DFT results

LAK on r2SCAN geometries gives Al-doped ZnTe (F-43m, 5.6×10²⁰ cm⁻³, 3.12% of Zn sites substituted) (ordered neutral dopants, r2SCAN+rVV10 lattice parameters of the pristine host, spin-orbit coupling neglected) (remark: not checked against measurements; the sampled k-points may miss some valleys) a Fermi energy measured from the bottom of the conduction band in the dopant-free host with as many added electrons and a uniform neutralizing background of 0.482 eV.

optB88-vdW//rev-vdW-DF2 predicts that the reaction CH3CHCHC* → CH2CHCHC* + H* on Al/Ru-terminated RuAl(110) (remark: not checked against measurements) has a reaction energy with each species adsorbed separately of -0.01 eV.

r2SCAN+rVV10 gives the band of the Si-O stretch of OH bonded to Si and Sn (one mode per cell) at the reacting site after the step Sn-O-H* + HfCl4 → Sn-O-HfCl3* + HCl (earlier: SnCl4 binds at O-H and loses Cl as HCl, then H2O replaces the grafted group's Cl with OH, releasing HCl (three times)) on α-cristobalite SiO2(101) with 4.9 single silanols per nm² (1.6 nm² cell) (remark: the product may have lower forms) a mean bond length ⟨r⟩ of the stretching bonds of 1.692 Å and a Cartesian force constant of the bonded pair projected onto the bond axis of 16.5 eV/Å².

r2SCAN gives a Zn atom (neighbours O at 1.86, 1.88 and 1.91 Å; nearest metal Ga at 3.06 Å; 4.64 Å from the defect) at an O vacancy with two H 3.0 Å away (charge +1; as H2; the missing O was bonded to 1 Ga and 2 Zn; the metals nearest to the vacant site are Ga at 1.8 Å, Zn at 2.6 Å, Zn at 2.8 Å, In at 3.1 Å and Ga at 3.7 Å) in a-InGaZnO4 (low density, 4.75 g/cc) (remark: a learned potential made the glass; the structure isn't a minimum in HSE06; this form is never the stable one in HSE06) a spin-up minus spin-down s-electron count in the atomic PAW sphere of 0.004 electrons, a spin-up minus spin-down p occupancy of the atom's PAW sphere of 0.003 electrons and a d spin density integrated over the atom's PAW sphere of 0.001 electrons.

r2SCAN with HSE06 band edges gives interstitial C in PbZrO3 (Pbam) (remark: a lower state may be missing; the host's gap is unsure) a (+4/−2) level relative to the valence band maximum of 2.47 eV and a (+4/−2) level's depth below the conduction band minimum of 1.38 eV.

r2SCAN predicts that a Ga atom (bonded to 5 O; 3.96 Å from the defect) at an O vacancy holding two H (charge +2; as one H on metal and a hydroxyl; the missing O was bonded to 1 In, 1 Ga and 1 Zn; nearest metals Ga at 2.0 Å, In at 2.2 Å, Zn at 2.2 Å, Ga at 3.2 Å and Ga at 3.8 Å) in amorphous phase of In-Ga-Zn-O with 1:4:1 cation stoichiometry (remark: such values missed their lab check; a learned potential made the glass) has a C_Q(⁷¹Ga) of -13.8 MHz and a quadrupole asymmetry parameter η of 0.71.

rev-vdW-DF2 gives an ordered monolayer of the thiol C4H10S (R-SH → RS* + H*, R = butyl, H* on a surface anion) on adsorbate-free monoclinic ZrO2(001) surface (surface density 2.48 molecules per nm², 2 in each cell) (remark: not checked against measurements; the surface may rebuild to a lower form) a ΔE_rxn per molecule (vs uncoated surface + gas, negative if favourable) of -1.79 eV and an area-normalised energy of reaction between the uncoated substrate and the vapour (negative when exothermic) of -4.5 eV/nm².

r2SCAN+rVV10 gives one indium atom on an unsupported 1H-MoS2 monolayer with two neighbouring columns of sulfur removed (at the site where it adsorbs) a shortest In-S distance of 3.15 Å.

r2SCAN on HSE06 geometries predicts that Y on Hf's site next to a vacancy of O in HfSiO4 (I41/amd) (charge 0, spin 1/2, about Cs symmetry, nucleus: O with 1 Si at 1.62 Å and 2 Hf at 2.13 to 2.29 Å, 1.62 Å from the atom with the most spin, mean of 2 alike) (remark: this charge is never the stable one) has a ¹⁷O quadrupole coupling constant of -2.89 MHz and a site spin magnetisation (Voronoi-cell integration) of 0.057 electrons.

ωB97M-V//ωB97X-D3(BJ) gives the reactant complex of the gas-phase protolysis Si(CH3)2(N(CH3)2)(OH) + H2O → Si(CH3)(N(CH3)2)(OH)2 + CH4 (calculated as a singlet) (remark: not checked against measurements) an enthalpy relative to the separated reactants at 298 K of -31.9 kJ mol⁻¹.

PBEsol on HSE06 geometries predicts that a Sb atom occupying a Sn lattice site adjacent to the Sn vacancy in tetragonal rutile tin dioxide (charge -2, spin 1/2, about C1 symmetry, nucleus: Sn with 6 O at 1.93 to 2.12 Å, 2.09 Å from the atom with the most spin) (remark: not fully relaxed; the isotropic part lacks core polarization) has a ¹¹⁹Sn isotropic hyperfine parameter of 225 MHz and an anisotropic ¹¹⁹Sn hyperfine coupling constant b (A∥ = a + 2b) of 4.66 MHz.

PBEsol on HSE06 geometries gives Al on Zn's site next to Cu on Zn's site in wurtzite ZnO (P63mc) (charge +1, spin 1/2, about Cs symmetry, nucleus: O with 1 Al at 1.77 Å, 2 Zn at 2.01 to 2.02 Å and 1 Cu at 2.18 Å, 2.18 Å from the atom with the most spin) a ¹⁷O A_iso of 1.29 MHz, an anisotropic ¹⁷O hyperfine coupling constant b (A∥ = a + 2b) of -2.68 MHz, a ¹⁷O quadrupole coupling constant of 1.05 MHz and a site spin magnetisation (Voronoi-cell integration) of 0.012 electrons.